Calculated properties

We ran r²SCAN, for the best-conducting or the mean polarisation on Na<sub>2</sub>Li<sub>4</sub>Au<sub>3</sub>In<sub>3</sub> [I-4m2] and found that its lowest plasmon energy ħω_p (highest-conductivity or averaged polarization) is 2.78 eV.

We ran r²SCAN on LuCuS<sub>2</sub> [R3m] and found that its mass density is 6.28 g/cm³, its formation energy ΔE<sub>cp</sub> relative to the most competing phases is 59 meV per atom and its cohesive energy E<sub>c</sub> is 5.03 eV/atom.

We ran r²SCAN+rVV10 on Sc<sub>2</sub>HfSe<sub>4</sub> [P2<sub>1</sub>/m] and found that its formation energy from the elements is -1.77 eV/atom.

We ran r²SCAN+rVV10 on BaAu<sub>2</sub>P<sub>4</sub> [Fddd] and found that its mass density is 6.86 g/cm³, its formation energy ΔE<sub>cp</sub> relative to the most competing phases is -31 meV per atom and its cohesive energy E<sub>c</sub> is 4.00 eV/atom.

We ran r²SCAN with the coupling to phonons on L12 Pt3Zn [Pm-3m] and found that its γ (r2SCAN) is 13.78 mJ/(mol K²).

When SrPbGeSe<sub>4</sub> [Ama2] (temperature: 300) is calculated with Boltzmann equation in r²SCAN, the r2SCAN BTE lattice thermal conductivity at 300 K, averaged over x, y and z is 0.35 W/(m K).

We ran r²SCAN+rVV10 on Hg<sub>3</sub>Sb<sub>2</sub>Se<sub>6</sub> [I-43m] and found that its formation energy from the elements is -0.24 eV/atom.

When LiCaSb [Pnma] is calculated with r²SCAN+rVV10, the lowest Γ-point optical vibrational wavenumber is 69 cm⁻¹ and the highest zone-centre phonon wavenumber with the longitudinal-optical (LO) correction is 369 cm⁻¹.